DFT results

r2SCAN+rVV10 predicts that the etch step Cl2(g) → Cl (near the surface, with no covalent bond to it) + Cl (on a further Si), with none of the surface's bonds parted (the first reaction of Cl2 near the Si-Ge back bond of (*Ge)SiCl3; once the site has reacted with 2 Cl2; Ge in place of two of the site's Si neighbours) on (2×1)-reconstructed Si(100) carrying one Cl on every dimer atom (1.18 nm² surface cell) (remark: this method missed its lab check on barriers; a higher saddle may lie on the way; another bond may react more easily; includes the strain of a crowded layer) has an intrinsic barrier from the adsorbed state of 1.21 eV, an energy of the TS referenced to the separated reactants of 1.02 eV and an overall barrier (largest rise from any state to a later one) of 1.21 eV.